Simulation summary

| formula | space group | system | method | result |
|---|---|---|---|---|
| tetragonal CaAg$_2$ZrF$_8$ (calcium silver zirconium fluoride) | I-4 | (1 1 2) facet, top layer F, then F and F and, on the other side, top layer 3 F, then CaAg$_2$ZrF | DFT (r2SCAN) | averaged surface energy E$_{surf}$ 0.30 J/m²; mean tensile surface stress τ (in-plane average) 0.8 N/m |
| triclinic Ca$_4$MgAl$_2$Si$_3$O$_{14}$ | P1 | (0 0 1) facet, top layer O, then CaSiO and, on the other side, top layer O, then Ca | DFT (r2SCAN) | averaged surface energy E$_{surf}$ 1.86 J/m²; mean tensile surface stress τ (in-plane average) 0.6 N/m |
| hexagonal TbRhIn intermetallic | P-62m | (0001) facet, top layer Tb$_3$Rh, then Rh$_2$In$_3$ and, on the other side, top layer Rh$_2$In$_3$, then Tb$_3$Rh | DFT (r2SCAN) | averaged surface energy E$_{surf}$ 1.36 J/m²; mean tensile surface stress τ (in-plane average) 0.8 N/m |
| YPt2Ge2 | P4/nmm | (001) surface, ending in Pt over 2 Ge and, on the other side, ending in Y over Ge | DFT (r2SCAN) | averaged surface energy E$_{surf}$ 1.55 J/m²; mean tensile surface stress τ (in-plane average) 0.7 N/m |
| CeSi2P6 | Cmc21 | (110) surface, ending in 2 P over CeSiP and, on the other side, ending in P over 2 P | DFT (r2SCAN) | averaged surface energy E$_{surf}$ 0.93 J/m²; mean tensile surface stress τ (in-plane average) 0.8 N/m |
| rhombohedral YCo$_{12}$B$_6$ (yttrium cobalt boride) | R-3m | (11-20) facet, top layer YCo$_2$B$_2$, then 3 Co and, on the other side, top layer 3 Co, then 2 Co | DFT (r2SCAN) | averaged surface energy E$_{surf}$ 2.64 J/m²; mean tensile surface stress τ (in-plane average) 1.3 N/m |
| Hg4TeSe3 | Pmn21 | (100) surface, ending in Hg2TeSe over Hg2Se2 and, on the other side, ending in Hg2Se2 over Hg2TeSe | r2SCAN+rVV10 | averaged surface energy E$_{surf}$ 0.24 J/m²; mean tensile surface stress τ (in-plane average) 0.2 N/m |
| Hf3ZrGa2 | Fmm2 | (010) surface, ending in Hf over 2 Ga and, on the other side, ending in HfZr over Hf | DFT (r2SCAN) | averaged surface energy E$_{surf}$ 2.14 J/m²; mean tensile surface stress τ (in-plane average) 1.1 N/m |
| rhombohedral YScMg$_2$Ag$_4$ intermetallic | R-3m | (0001) facet, top layer Y, then Ag and, on the other side, top layer Ag, then Mg | DFT (r2SCAN) | averaged surface energy E$_{surf}$ 1.14 J/m²; mean tensile surface stress τ (in-plane average) 1.5 N/m |
| Ta2NbMoB4 | Amm2 | (102) surface, ending in Nb over 2 B and, on the other side, ending in Ta over 2 B and Mo | DFT (r2SCAN) | averaged surface energy E$_{surf}$ 3.47 J/m²; mean tensile surface stress τ (in-plane average) 3.8 N/m |
| MnFe2AuN(101) slab | P4/mmm | MnFe-terminated, with FeAuN beneath and, on the other side, FeAuN-terminated, with MnFe beneath | DFT (r2SCAN) | averaged surface energy E$_{surf}$ 1.93 J/m²; mean tensile surface stress τ (in-plane average) 0.6 N/m |
| Al4Sb3As | P-43m | (110) surface, ending in Al2SbAs over Al and, on the other side, ending in Al over 2 Sb | r2SCAN+rVV10 | averaged surface energy E$_{surf}$ 0.78 J/m²; unoccupied surface-state depth (E$_c$ − E$_{ss}$) 0.23 eV; mean tensile surface stress τ (in-plane average) 0.6 N/m |
| tetragonal SrPdSn$_3$ intermetallic | I4mm | (1 0 1) facet, top layer Sn, then Pd and, on the other side, top layer Sr, then Sn and Sn | DFT (r2SCAN) | averaged surface energy E$_{surf}$ 0.72 J/m²; mean tensile surface stress τ (in-plane average) 0.8 N/m |
| orthorhombic Fe$_3$Co intermetallic | Immm | (0 1 1) facet, top layer Fe, then Fe and Co and, on the other side, top layer Fe, then Co | DFT (r2SCAN) | averaged surface energy E$_{surf}$ 2.74 J/m²; mean tensile surface stress τ (in-plane average) 2.3 N/m |
| rhombohedral Ba$_6$Os$_2$ON$_6$ | R-3 | (01-12) facet, top layer 2 Ba, then O and, on the other side, top layer 2 N, then Ba$_2$Os$_2$N$_2$ | DFT (r2SCAN) | averaged surface energy E$_{surf}$ 0.69 J/m²; mean tensile surface stress τ (in-plane average) 0.0 N/m |
| monoclinic SrSi$_7$N$_{10}$ | Pc | (0 1 1) facet, top layer N, then N and Si$_2$N and, on the other side, top layer N, then Si | DFT (r2SCAN) | averaged surface energy E$_{surf}$ 2.29 J/m²; mean tensile surface stress τ (in-plane average) -0.2 N/m |
| Pt5ZnP | P4/mmm | (100) surface, ending in Pt2Zn over Pt3P and, on the other side, ending in Pt3P over Pt2Zn | DFT (r2SCAN) | averaged surface energy E$_{surf}$ 1.91 J/m²; mean tensile surface stress τ (in-plane average) 2.4 N/m |
| tetragonal La$_5$Cu$_4$AuAl$_{15}$ intermetallic | I4mm | (1110) facet, top layer Cu$_4$Au, then La$_5$Al$_{10}$ and, on the other side, top layer 5 Al, then La$_5$Al$_{10}$ | DFT (r2SCAN) | averaged surface energy E$_{surf}$ 1.28 J/m²; mean tensile surface stress τ (in-plane average) 0.9 N/m |
| orthorhombic Zr$_4$AlC$_2$ (zirconium aluminum carbide) | Cmcm | (0 1 0) facet, top layer 2 Zr, then Zr and, on the other side, top layer Zr, then Al | DFT (r2SCAN) | averaged surface energy E$_{surf}$ 2.53 J/m²; mean tensile surface stress τ (in-plane average) 0.6 N/m |
| breithauptite (NiSb) | P6$_3$/mmc | (10-11) facet, top layer Ni, then Sb and, on the other side, top layer Sb, then Ni | DFT (r2SCAN) | averaged surface energy E$_{surf}$ 1.10 J/m²; mean tensile surface stress τ (in-plane average) 0.5 N/m |
| tetragonal Mg$_3$Pd$_4$In intermetallic | I4/mmm | (0 0 1) facet, top layer 2 Pd, then 2 Mg and, on the other side, top layer MgIn, then 2 Pd | DFT (r2SCAN) | averaged surface energy E$_{surf}$ 1.56 J/m²; mean tensile surface stress τ (in-plane average) 1.5 N/m |
| half-Heusler ScPdSb | F-43m | (1 1 1) facet, top layer Sb, then Pd and, on the other side, top layer Sc, then Pd | DFT (r2SCAN) | averaged surface energy E$_{surf}$ 1.61 J/m²; mean tensile surface stress τ (in-plane average) 0.1 N/m |
| rhombohedral MgPdO$_3$ (magnesium palladium oxide) | R3c | (10-14) facet, top layer a half-occupied layer of O, then O and Mg and, on the other side, top layer a half-occupied layer of O, then O and Pd | DFT (r2SCAN) | averaged surface energy E$_{surf}$ 1.93 J/m²; mean tensile surface stress τ (in-plane average) 0.9 N/m |
| triclinic Ni$_5$Pt$_6$ intermetallic | P1 | (1 2 -2) facet, top layer Ni$_5$Pt$_6$, then Ni$_5$Pt$_6$ | DFT (r2SCAN) | averaged surface energy E$_{surf}$ 1.72 J/m²; mean tensile surface stress τ (in-plane average) 3.3 N/m |